Simulation summary

HSE gives As2MgPbSn [Cm] a density of states N(E) averaged over approximately E_F ± 0.4 eV of 0.198 states/eV per atom and a ΔH_mix relative to MgSn2As2 (R-3m) and MgPb2As2 (R-3m) of 3.335 meV atom⁻¹.

r²SCAN predicts that Ta2WTiC4 [Amm2] has an average volume per atom of 11.1 Å³/atom.